First-principles data

strontium calcium telluride (SrCa2Te3) (Immm, no. 71) / LDA (VWN) (remark: doubtful) / conduction-band effective mass: 0.35 m0
Hg2MgSSe2 (P1, no. 1) / N12 (remark: doubtful: the gap is so narrow that the bands may be inverted) / conduction-band effective mass: 0.04 m0
O3PtSe (P2_1/m, no. 11) / r2SCAN+rVV10 / conduction-band effective mass: 1.42 m0
zirconium platinum selenide (Zr2Pt3Se10) (C2/m, no. 12) / rVV10 (remark: doubtful: the gap is so narrow that the bands may be inverted) / conduction-band effective mass: 0.59 m0
Ga4In2Se3Te3 (Cm, no. 8) / rev-vdW-DF2 / conduction-band effective mass: 0.13 m0
AlInGa6Te4Se4 (P1) / TM / conduction-band effective mass: 0.15 m0
In2S2Se2Zn (Cmm2, no. 35) / r²SCAN / conduction-band effective mass: 0.17 m0
indium gallium telluride (InGa2Te3) (Cm, no. 8), sheet, 1 layer / r2SCAN+rVV10 / conduction-band effective mass: 0.34 m0
Ag4AsIn2SbSe8 (Cm, no. 8) / GGA-PBEsol (remark: doubtful) / conduction-band effective mass: 0.46 m0
Mg6SeTe5 (C2/m, no. 12) / GGA-PBEsol (remark: doubtful) / conduction-band effective mass: 0.22 m0
Hf2S3Se (Pm), sheet, 2 layers / optB88-vdW / conduction-band effective mass: 0.43 m0
Ge2Si5Sn (I-42m, no. 121) / r²SCAN / conduction-band effective mass: 0.28 m0
lutetium scandium vanadium oxide (LuScV2O8) (I-4, no. 82) / r²SCAN (remark: doubtful) / conduction-band effective mass: 2.88 m0
indium sulfide (In2S5) (C2/m, no. 12) / r2SCAN+D3(BJ) / conduction-band effective mass: 0.33 m0
Al3AsIn2P4 (Imm2, no. 44) / GGA-PBEsol (remark: doubtful) / conduction-band effective mass: 0.34 m0
SnSe (P21/m), sheet, 2 layers / EV93 (remark: doubtful: the cells may differ in a second way, such as a distortion that only some of them made, so their differences needn't come from the stated change) / conduction-band effective mass: 0.20 m0
Rb2In2As2O (C2/m) / GGA-PBEsol / conduction-band effective mass: 0.13 m0
sodium thallium bromide (Na3Tl2Br5) (C2/m, no. 12) / rev-vdW-DF2 / conduction-band effective mass: 0.64 m0
AgBO4Zn2 (I-42m, no. 121) / r²SCAN / conduction-band effective mass: 0.30 m0
intermetallic NaNbRhIn (F-43m, no. 216) / r2SCAN+SOC (remark: doubtful) / conduction-band effective mass: 0.20 m0
AuBS2 (P2_1, no. 4) / r²SCAN / conduction-band effective mass: 0.61 m0
InPbClI2 (Cmcm), sheet, 3 layers / rVV10 / conduction-band effective mass: 0.44 m0
yttrium scandium aluminum nitride (YSc2Al2N5) (C2/m, no. 12) / r²SCAN / conduction-band effective mass: 0.41 m0
cesium actinium telluride (CsAcTe2) (R-3m, no. 166) / r²SCAN / conduction-band effective mass: 0.49 m0
molybdenum rhenium sulfide (MoReS4) (Pm, no. 6), sheet, 1 layer / rev-vdW-DF2 / conduction-band effective mass: 1.19 m0
In2SSe (P6_3mc, no. 186), sheet, 1 layer / rVV10 / conduction-band effective mass: 0.20 m0
Ga3In3S2Te4 (Cm, no. 8), sheet, 3 layers / rVV10 / conduction-band effective mass: 0.25 m0
Cl2O2W (Cc, no. 9), sheet, 3 layers / HSE12s / conduction-band effective mass: 0.47 m0
BaGaInO5Sr (Cm, no. 8) / r²SCAN / conduction-band effective mass: 0.30 m0
rubidium lithium bismuth chloride (RbLi2BiCl6) (R-3, no. 148) / GGA-PBEsol / conduction-band effective mass: 0.96 m0
Cd4HgS2Se3 (Cm, no. 8) / AK13 / conduction-band effective mass: 0.21 m0
AlAsIn4P4 (I-4m2, no. 119) / optPBE-vdW / conduction-band effective mass: 0.07 m0